Computed values

rhombohedral Li2PbSnBi4Sb2 (R3m) | r²SCAN+rVV10 | ΔE_f: -0.2 eV per atom
tetragonal CeC2 (I4/mmm) | r2SCAN | total magnetic moment per atom: 0.0 μB per atom
cubic Ga4BiSb3 (P-43m) | r2SCAN | modulus of elasticity in shear: 32 GPa | Young's modulus E: 79 GPa
orthorhombic CuZnTiO4 (Imma) | r2SCAN | modulus of elasticity in shear: 61 GPa | Young's modulus E: 164 GPa
orthorhombic Li3NiIr5Zn(1 0 2) surface (Amm2), NSP calculation | r2SCAN | γ_surf: 1.5 J/m²
rhombohedral Li2Pd (R-3m), spin-orbit: if heavy | r2SCAN | r2SCAN electron-phonon resistivity at 300 K in the lowest-resistivity direction, including any SOC correction: 3.18 μΩ·cm | resistivity anisotropy ρ_max/ρ_min (r2SCAN, with any spin-orbit correction): 3.64 | r2SCAN Ziman electron-phonon resistivity at 77 K, SOC-corrected where applicable: 0.51 μΩ·cm | temperature coefficient of the phonon-limited resistivity at 300 K (r2SCAN, with any spin-orbit correction): 0.398 % per K | Drude transport lifetime τ_tr at T = 300 K: 30.6 fs | unscreened plasma frequency ω_p from the r²SCAN functional: 6.17 eV
tetragonal Li2Pd2H5 (P4/mmm) | PBEsol | bulk modulus B: 95 GPa
ScAlCTe (P41) | r2SCAN | V/N: 21 Å^3/atom
rhombohedral Cd6TeO6F6 (R-3) | r2SCAN | modulus of elasticity in shear: 40.6 GPa | Young's modulus E: 109 GPa
trigonal NaCa2Mg5AlP6 (P3m1) | a learned potential, on a structure that the potential relaxed and DFT didn't | MLIP-relaxed volume (no DFT relaxation): 21.22 Å^3/atom | ΔE_f with both energy and relaxation from an ML potential instead of DFT: -0.946 eV per atom | ML-potential decomposition energy (negative if stable, structure relaxed by the potential and not by DFT): 55 meV atom⁻¹
monoclinic Tl5SrTiVS8(3 0 -2) surface (P21) | r²SCAN+rVV10 (remark: perhaps lowered by a distortion) | γ_surf: 0.4 J/m²
monoclinic CsPtIrTe3 (C2/m) | HSE06 | theoretical band gap: 0.0 eV